First-principles data

compound & symmetry & theory & result \\
\hline
FeGeSbO$_6$ & P4$_2$nm & r2SCAN+U & net magnetic moment μ 0.00 μB/atom \\
Na4Cr3UO14 & P-1 & r2SCAN meta-GGA & shortest Cr–O bond length 1.61 angstrom; shortest U–O bond length 1.80 angstrom; shortest Na–O bond length 2.31 angstrom \\